DFT results

Fe4PtNi3 (C2/m); SevenNet-0 (machine-learned potential); lowest zone-center optical phonon frequency (negative if imaginary): 79.66 cm⁻¹
ZrWO5 (Pm), -4.5% biaxial strain in the (100) plane; PBEsol; average in-plane stress (σxx + σyy)/2 (tensile > 0): -9.825 GPa
CsNC (#38); r²SCAN; V/N: 25.6 Å3/atom
Li6MnO4 (P42/nmc); PBE+U; unit-cell parameter a: 6.676 Å; lattice constant c: 4.700 Å